| formula | space group | system | expt. | functional | remark | result |
|---|---|---|---|---|---|---|
| Sc$_6$Ag$_5$Sn | - | thin (001)-oriented layer, thickness ≈ 7 Å, indexed as {110} in the underlying cubic cell, Cd substituted for the outermost Ag | - | PBEsol | - | average nearest-neighbor distance ⟨d$_{NN}$⟩ 2.941 angstrom; thickness d from the bottommost to the topmost atom 5.131 angstrom; nearest-neighbour distance from a substitution site to the rest of the slab 2.935 angstrom |
| Na$_2$CdSnS$_4$ | I$\bar{4}$ | Sr at the Na position ($\mathrm{Sr_{Na}}$) (site 2 of 2), substitution level 1/8 | - | MS1 | doubtful: it includes the strain energy of another functional's geometry | ΔE$_{sub}$ -0.46 eV |
| Sc$_2$CrC$_2$ | C2/m | (001) surface, film thickness 16.5 Å | - | PBEsol | - | surface energy per unit area 2.23 J m-2 |
| Ti$_2$Ni$_3$Cu | P$\bar{3}$m1 | - | - | LDA | - | volume per atom 11.8 Å³/atom |
| strontium disilicide | R$\bar{3}$m | - | - | PBEsol | - | near-Fermi-level density of states (DOS, window half-width ≈ 0.4 eV) 0.208 states/eV per atom |
| CaBi | P4/mmm | neutral Bi self-interstitial ($\mathrm{Bi_{i}}$), Bi-rich limit, 32-atom supercell | - | LDA | doubtful: it includes the strain energy of another functional's geometry | formation energy E$_f$ 0.67 eV |
| In4Ga3AlSb8 | Cm | neutral O interstitial, 32-atom cell, from the pure elements | - | r2SCAN | - | formation energy E$_f$ -2.33 eV |
| rhombohedral nickel carbide | - | Cl at the C position ($\mathrm{Cl_{C}}$), substitution level 1/8 | - | TM | doubtful: the average over energy may be far from the value at the Fermi level itself, and can even change the other way | near-Fermi-level density of states (DOS, window half-width ≈ 0.4 eV) 0.646 states/eV per atom |
| Ti4C2SSe | P-6m2 | Cl substituting for S, 1 in 4 | - | r2SCAN | - | near-Fermi-level density of states (DOS, window half-width ≈ 0.4 eV) 0.351 states/eV per atom |
| ScAsTe | P4/nmm | P at the As position ($\mathrm{P_{As}}$), substitution level 1/8 | - | LDA | - | ΔE$_{sub}$ 0.05 eV |
| Cs$_2$ZrBr$_5$I | I4mm | Ba at the Cs position ($\mathrm{Ba_{Cs}}$), substitution level 1/8 | - | AM05 | - | total magnetic moment per cell 1 Bohr magnetons; maximum site-projected spin moment 0.200 Bohr magnetons |
| MgZn2-type ScTc$_2$ | - | - | a = 5.223, c = 8.571 Å (MgZn2 type (C14)) | r2SCAN | - | a-axis lattice constant 5.217 angstrom; lattice constant c 8.542 angstrom |
| Mg$_4$ZnCdO$_6$ | Pm | - | - | HSE06 | - | E$_f$ -2.26 eV atom⁻¹ |
| Al$_2$AsSb | P3m1 | (11$\bar{2}$0) surface, film thickness 6.3 Å | - | HSE12 | doubtful: it includes the strain energy of another functional's geometry | surface energy per unit area 0.64 J m-2 |
| 3C-SiC | F-43m | Mg substituting for Si, 1 in 27 | - | PBEsol+D3(BJ) | - | total magnetic moment per cell 1.993 Bohr magnetons; maximum site-projected spin moment 0.110 Bohr magnetons |
| NbW$_4$AlN$_6$ | P3m1 | neutral Al-on-W antisite defect ($\mathrm{Al_{W}}$) (site 3 of 4), cell size N$_{atoms}$ = 48 | - | BEEF-vdW | - | near-Fermi-level density of states (DOS, window half-width ≈ 0.4 eV) 0.542 states/eV per atom |
| Ti3VGeSi7 | P2 | neutral Si vacancy (site 6 of 7), 36-atom cell | - | r2SCAN+SOC | - | near-Fermi-level density of states (DOS, window half-width ≈ 0.4 eV) 0.401 states/eV per atom |
| HfRuRhIn | F$\bar{4}$3m | neutral Ru-on-Hf antisite defect ($\mathrm{Ru_{Hf}}$), 32-atom supercell, elemental reference states | - | HSE06 | doubtful: it includes the strain energy of another functional's geometry | formation energy E$_f$ 4.19 eV |
| TiMoCu | P4/nmm | (100) surface, film thickness 7.8 Å | - | r2SCAN | - | electron work function 3.62 eV |
| SnTe$_3$ | P4/nmm | - | - | HSE06 | - | near-Fermi-level density of states (DOS, window half-width ≈ 0.2 eV) 0.375 states/eV per atom |
| NbRh | P2$_1$/m | (010) surface, film thickness 13.6 Å | - | optPBE-vdW | - | near-Fermi-level density of states (DOS, window half-width ≈ 0.2 eV) 0.981 states/eV per atom |
| Ti3C2Si | P63/mmc | Mo substituting for Si, 1 in 8 | - | r2SCAN | - | a-axis lattice constant 3.059 angstrom; lattice constant c 17.82 angstrom; avg. dopant–NN distance (6 neighbors) 2.734 angstrom; volume change per atom 0.232 % |
| Pd$_5$AuCu$_2$ | I4/mmm | neutral C interstitial defect ($\mathrm{C_{i}}$), 32-atom supercell, elemental reference states | - | r2SCAN | - | formation energy E$_f$ 1.23 eV |
| Ba$_3$InGaSn$_2$ | Imm2 | - | - | AM05 | - | near-Fermi-level density of states (DOS, window half-width ≈ 0.4 eV) 0.472 states/eV per atom |